First-principles data

Compound; Symmetry; Method; Remark; ρ_a(373 K), phonon-limited [micro-ohm cm]; ρ_ph along the b axis at 373 K [micro-ohm cm]; Electron-phonon resistivity at 373 K along [001] [micro-ohm cm]; Phonon-limited electrical resistivity at 373 K, averaged over directions [micro-ohm cm]
Lu2Ni2Al; Immm; RPBE + Boltzmann transport; the same calculation in r2SCAN missed its lab check; 15.2; 59.1; 31.3; 26.2